{"compound": "CoMn2Ni3", "space_group": "P2/m, no. 10", "system": "lattice fixed to that of CoNi3Al2", "method": "GGA-PBEsol", "electronic density of states near the Fermi level (within about 0.2 eV) [states/eV per atom]": 0.868, "spin polarization P close to the Fermi level [%]": -7.04, "largest local spin magnetic moment μ_spin [μB]": 3.231}
{"compound": "L10 FeNi", "space_group": "P4/mmm, no. 123", "system": "-3% strain applied along the [100] axis", "method": "TPSS", "electronic density of states near the Fermi level (within about 0.2 eV) [states/eV per atom]": 0.611, "average Fermi velocity [10⁵ m/s]": 4.723, "spin polarization P close to the Fermi level [%]": -32.04, "largest local spin magnetic moment μ_spin [μB]": 2.571, "axial stress under uniaxial loading (tensile positive) [GPa]": -10.52, "measured": "unstrained Fe0.5Ni0.5 (alloy, Fm-3m): ordered moment = 2.6 μB (for Fe, neutron diffraction and magnetometry)"}